Computed values

At the OFR2 level, rhombohedral MgCr5TeSe7 in R3m shows a spin polarization near E_F of 99.02 % and a largest single-site spin moment (m_max) of 3.701 Bohr magnetons. According to DFT-r2SCAN, trigonal ordered Ga0.125Al0.875P in P3m1 has a lattice parameter a of 3.864 Å and a cell length c of 25.41 Å. According to DFT-PBEsol, monoclinic ordered Ru2Si2.25Ge0.75 in C2 has a mean atomic volume of 14.1 Å³ per atom. At the DFT-HSE06 level, a (10-10)-oriented surface of trigonal MgCd3Zn2S6 in P31m (t_film = 6.0 Å) shows an average distance from each atom to its closest neighbor of 2.355 Å, a film thickness t from the outermost nuclear positions of 4.374 Å and a shortest interatomic distance of 2.256 Å. According to DFT-HSE06, a neutral missing copper atom (site 2 of 2) in tetragonal PtCu6Zn in P4/mmm (32 atoms/cell) has a density of electronic states g(E) within roughly 0.4 eV on either side of the Fermi level of 0.223 states/eV per atom. At the DFT-PBEsol level, tetragonal Ba2Sc2Sb2P in I4/mmm (remark: without LO-TO splitting) shows a maximum zone-center phonon frequency (no LO-TO splitting) of 446 cm⁻¹. At the DFT-PBEsol level, the neutral fluorine self-interstitial in trigonal NaCaYF6 in P3 (27-atom host supercell, chemical potentials taken from the elemental phases) shows a formation energy of 0.95 eV. According to rVV10, an isolated sheet of monoclinic Ga6Te3SeS2 in Cm (2 ML) has a cleaving energy of 0.31 J/m^2.